Calculated properties

| compound | space group | functional | remark | formation energy per atom [eV per atom] | measured |
|---|---|---|---|---|---|
| GaIn4P5 | R3m, #160 | LDA | doubtful: it includes the strain energy of another functional's geometry | -0.20 | - |
| TaTiCSi | R3m, #160 | PBEsol | - | -0.64 | - |
| Al8Cd2Ir2Gd | Cmcm, #63 | PBE+U | - | -0.45 | - |
| PdPtSi2 | Cc, #9 | LDA | - | -0.69 | - |
| CdZn3S2Se2 | P3m1 | vdW-DF2 | - | -0.90 | - |
| Na4SiCO6 | C2, #5 | WC | - | -1.95 | - |
| Sn2ReNbS8 | Pmm2, #25 | MS2 | doubtful: it includes the strain energy of another functional's geometry | -0.38 | - |
| AlGa5P4As2 | Cm, #8 | PET-OMat-S (machine-learned potential) | - | -0.41 | - |
| ReSnS3Te | P3m1, #156 | PBE+D3(BJ) | - | -0.20 | - |
| RhRu | C2/m, #12 | MACE-MPA-0 (machine-learned potential) | - | 0.05 | - |
| TiNb2O6 | P-3m1, #164 | SevenNet-0 (machine-learned potential) | - | -2.51 | - |
| AlGaY2As4 | Cm, #8 | PBE | doubtful: it includes the strain energy of another functional's geometry | -0.61 | - |
| Ga4AsSb3 | Cm | TPSS | doubtful: it includes the strain energy of another functional's geometry | -0.16 | - |
| SnGe4Si | P3m1, #156 | PBE | doubtful: it includes the strain energy of another functional's geometry | 0.07 | - |
| WHfO4 | P-421m | PBE | - | -2.51 | - |
| Nb2Hf3S10 | I4/mmm, #139 | MACE-MPA-0 (machine-learned potential) | - | -1.01 | - |
| clinoenstatite (MgSiO3) | P2_1/c, #14 | PBEsol | - | -2.92 | formation enthalpy -1548.9 kJ/mol (clinoenstatite, 298.15 K, HF solution calorimetry) |
| MoWSe6 | P4/mmm, #123 | r2SCAN | doubtful: it includes the strain energy of another functional's geometry | 0.18 | - |
| Cu3Ba2LaO7 | Pmmm, #47 | MACE-MPA-0 (machine-learned potential) | - | -1.94 | - |
| CuSb4 | Ccce, #68 | TPSS | doubtful: it includes the strain energy of another functional's geometry | 0.14 | - |
| W3Hf3Sb2 | R32, #155 | LDA | doubtful: it includes the strain energy of another functional's geometry | -0.02 | - |
| AlInSb2 | R3m, #160 | SevenNet-l3i5 (machine-learned potential) | - | -0.13 | - |
| MgSc2HfO6 | Imm2 | r2SCAN | - | -3.53 | - |
| IrCu | P-6m2 | PBEsol | - | 0.14 | - |
| ZnSiCl6 | R-3 | MACE-MPA-0 (machine-learned potential) | - | -1.00 | - |
| Co3Ni2Si10 | R-3m | LDA | - | -0.59 | - |
| GeSi2O6 | C2, #5 | PBE | - | -2.39 | - |
| Cu2ScLiO4 | P4/mmm, #123 | optB88-vdW | doubtful: it includes the strain energy of another functional's geometry | -1.95 | - |
| BaHfS3 | I4/mcm | optB88-vdW | doubtful: it includes the strain energy of another functional's geometry | -2.14 | - |
| Sc2CuGeN4 | P-6m2 | PBEsol | - | -0.61 | - |
| Ti2ZrHfSi8 | Cm, #8 | AM05 | doubtful: it includes the strain energy of another functional's geometry | -0.71 | - |
| InAlGa2S6 | Cm | PBEsol | - | -0.74 | - |